Computed values

r2SCAN+U run on KLi2CrF6 (potassium lithium chromium fluoride) [P-31m, No. 162] finished: volume = 14.4 Å³ per atom